Within DFT-PBE, Ge9 Si1 (Imm2) is found to have a volume of 24 Å³/atom.